DFT results

With PBEsol, we obtain for Mg substituting for Co in PtCoO2 (R-3m) (1 in 7) a DOS near E_F (about ±0.4 eV) of 0.533 states/eV per atom.

With vdW-DF3-opt1, we obtain for HgZn3S4 (Amm2) a ΔE_f of -0.7 eV atom⁻¹.